DFT results

compound & space group & system & functional & work function [eV] \\
\hline
Cu2NiAl & F-43m & (110) surface, no spin & DFT (r2SCAN) & 4.86 \\
Pd2Pt5Bi & I4/mmm & (100) surface & r2SCAN+rVV10 & 4.73 \\
(001)-oriented Sm$_5$Pt$_2$Sb surface & #140 & - & DFT (r2SCAN) & 3.60 \\
(11-20)-oriented YRh$_3$ surface & #194 & - & DFT (r2SCAN) & 3.89 \\
C54 TiGe2 & Fddd & (011) surface & DFT (r2SCAN) & 4.31 \\
Pd2GaSn3 & Pcca & (111) surface & DFT (r2SCAN) & 4.39 \\
(112)-oriented ZrTiSi surface & #139 & - & DFT-PBEsol & 4.21 \\
HgSb2 & P-3m1 & (0001) surface & r2SCAN+rVV10 & 4.20 \\
(201)-oriented La$_2$Au$_2$In surface & #127 & - & r2SCAN+rVV10 & 3.16 \\
(110)-oriented WAlSi surface & #43 & - & DFT (r2SCAN) & 4.48 \\
(130)-oriented HfAsN surface & #63 & - & DFT (r2SCAN) & 4.18 \\
Cr4ZrN5 & I4/m & (001) surface & DFT-PBEsol & 3.58 \\
(211)-oriented ZrZn$_2$Al surface & #123 & - & DFT-PBEsol & 3.86 \\
(001)-oriented MoNiPd surface & #59 & spin polarization neglected & DFT (r2SCAN) & 4.98 \\
Sc3ZnC & Pm-3m & (310) surface & DFT (r2SCAN) & 3.18 \\
(112)-oriented LiAu$_7$ surface & #139 & - & DFT (r2SCAN) & 4.68 \\